crystal  symmetry  case  functional  mean distance from Nb to its 4 nearest neighbours [Å]
orthorhombic VNbAl₂O₈  Pmma, no. 51  2:2 superlattice  HSE06  1.836